- ZnPdF₆(011̄2) on rhombohedral alumina(011̄2): r2SCAN+rVV10 work of interfacial separation 1.27 J/m2, d_min (film–substrate) 1.81 Å, interface dipole barrier 2.30 eV
- P-62m Pd2Si(11-21) on I4/mmm HfH2(101): r2SCAN+rVV10 work of interfacial separation 2.53 J/m2, d_min (film–substrate) 1.96 Å, V_CPD 1.32 eV